Simulation summary

formula  method  remark  adsorption energy from the free atom (negative if bound) [eV]
single platinum adatom on a bare InP(110) surface  HSE06+D3(BJ)//r2SCAN+rVV10  the same calculation in r2SCAN+rVV10 missed its lab check on metal adatoms; the adatom is metastable, as it's lower once it enters or rearranges the surface  -4.708